First-principles data

[PBEsol] Ca₃B₇C₁₃ (Pmm2): bulk modulus = 136 GPa
[r2SCAN] Sc2SbN (P63/mmc): bulk modulus = 119 GPa
[r2SCAN] ZnSc₉N₁₀ (P4/m): bulk modulus = 207 GPa
[r2SCAN] Be₂Al₂O₅ (Cm): bulk modulus = 126 GPa